Simulation summary

Within transition-state theory on r2SCAN+rVV10, MoO2Cl2 adsorbed on a full inhibitor layer of hexanethiol (bound by HexSH → C6H13S* + ½ H2; 5.6 per nm²), less one molecule per cell, on bare TiN(100) (1.78 nm² cell, gas at 10 Pa) (remark: not checked against measurements; with estimated vibrations) is found to have a log10 of the equilibrium fractional coverage by the intact molecule at 400 °C, ignoring reactions of 0.0. Bis(acetylacetonato)dioxomolybdenum adsorbed on amorphous MoO3 with 4.1 OH/nm² (model of the native oxide on Mo) (1.46 nm² cell, gas at 10 Pa) was studied in transition-state theory on rev-vdW-DF2//r2SCAN+rVV10 (remark: not checked against measurements; one patch of a glass that a learned potential made), where its log10 of the equilibrium fractional coverage by the intact molecule at 250 °C, ignoring reactions equals -0.9. Tricarbonyl(1,3-cyclohexadiene)ruthenium adsorbed on a full inhibitor layer of 3-hexyne (bound by hexyne → C6H9* + ½ H2; 3.2 per nm²), less one molecule per cell, on bare Ru(0001) surface (1.57 nm² cell, gas at 10 Pa) was studied in transition-state theory on optB88-vdW//r2SCAN+rVV10 (remark: not checked against measurements; it binds more strongly between the inhibitors; with estimated vibrations), where its log10 of the equilibrium fractional coverage by the intact molecule at 250 °C, ignoring reactions equals -8.2. Within transition-state theory on HSE06-D3(BJ)//r2SCAN+rVV10, MoO2Cl2 adsorbed on a full inhibitor layer of pinacolborane (bound by HBpin + H* → BC6H12O2* + H2; 1.7 per nm²), less one molecule per cell, on amorphous Si3N4 with 4.3 NH2 and 4.3 NH per nm² (1.16 nm² cell, gas at 10 Pa) (remark: not checked against measurements; one patch of a glass that a learned potential made; the slab has a lower form; with estimated vibrations) is found to have a log10 of the equilibrium fractional coverage by the intact molecule at 400 °C, ignoring reactions of -0.5. Within transition-state theory on r2SCAN+rVV10, Mo(CO)6 adsorbed on a full inhibitor layer of CF3COOH (bound by CF3COOH + OH* → C2O2F3* + H2O; 3.6 per nm²) on a-Al2O3 with a surface OH coverage of 7.2 per nm² (1.11 nm² cell, gas at 10 Pa) (remark: not checked against measurements; one patch of a glass that a learned potential made; the slab has a lower form; with estimated vibrations) is found to have a log10 of the equilibrium fractional coverage by the intact molecule at 250 °C, ignoring reactions of -7.3. HfCl4 adsorbed on a full inhibitor layer of tris(dimethylamino)(methyl)silane (bound by SiMe(NMe2)3 + H* → SiC5H15N2* + C2H7N; 1.4 per nm²) on a-SiO2 with a surface OH coverage of 4.1 per nm² (1.45 nm² cell, gas at 10 Pa) was studied in transition-state theory on ωB97M-V//r2SCAN+rVV10 (remark: not checked against measurements; one patch of a glass that a learned potential made; the slab has a lower form; with estimated vibrations), where its log10 of the equilibrium fractional coverage by the intact molecule at 250 °C, ignoring reactions equals -4.4. Within transition-state theory on r2SCAN+rVV10, MoCl5 adsorbed on a full inhibitor layer of 1,2-ethanedithiol (bound by ethanedithiol → C2H4* + 2 S* + H2; 2.0 per nm²) on bare W(110) (1.48 nm² cell, gas at 10 Pa) (remark: not checked against measurements; with estimated vibrations) is found to have a log10 of the equilibrium fractional coverage by the intact molecule at 400 °C, ignoring reactions of -4.9. Bis(acetylacetonato)dioxomolybdenum adsorbed on a-TiO2 with a surface OH coverage of 4.1 per nm² (1.46 nm² cell, gas at 10 Pa) was studied in transition-state theory on HSE06-D3(BJ)//r2SCAN+rVV10 (remark: not checked against measurements; a lower, reacted state exists; one patch of a glass that a learned potential made), where its log10 of the equilibrium fractional coverage by the intact molecule at 250 °C, ignoring reactions equals 0.0.